DFT (r2SCAN) predicts that Cd3InAlO6 (R3m) has a compression modulus of 138 GPa.

DFT (r2SCAN) predicts that Ta2AuAl3 (P63/mmc) has a compression modulus of 179 GPa.